compound	symmetry	system	functional	remark	result
Ni2CrS4	Imma	(001) surface	DFT-r2SCAN	-	vacuum work function 5.53 eV
Ti2Ge	I4/mcm	-	r2SCAN+rVV10	-	total magnetic moment per atom 0.00 μB per atom
C49 HfSi2	Cmcm	-	DFT-r2SCAN	-	G 102 GPa; Young's modulus 244 GPa
SrTi2As2O	P4/mmm	-	DFT-r2SCAN	-	volume 19.1 Å3/atom
CuGa5Se8	C2	-	r2SCAN+rVV10	-	theoretical direct gap Eg^dir 0.85 eV
Fe8Ni	I4/mmm	-	DFT-PBEsol	-	G 82 GPa; Young's modulus 215 GPa
CsFeO2	Fd-3m	start: r²SCAN	DFT (r2SCAN)	-	band gap of the r2SCAN starting point for G0W0 3.03 eV
langasite-type Ca3Ga3TaSi2O14	-	-	DFT-r2SCAN	without LO-TO splitting	highest-frequency Γ mode without LO–TO splitting 997 1/cm
RuAl2	I4/mmm	(001) surface	PET-MAD, on structures that it relaxed and DFT didn't	on (001), with the saddle 0.53 eV below the gas	CO dissociation barrier starting from the gas-phase molecule, with energies and relaxed structures from a machine-learned interatomic potential 0.00 eV
Ca3Ir2O9	R-3c	-	DFT-r2SCAN	-	ρ 6.45 g/cm3; decomposition energy (negative if stable) 150 meV/atom; E_coh 5.04 eV/atom
TlAgCd2Se4	I-42m	-	DFT-r2SCAN	-	heat of formation -0.50 eV/atom
Pd5Te7	C2/m	(110) surface	DFT-r2SCAN	-	γ_surf 0.31 J m⁻²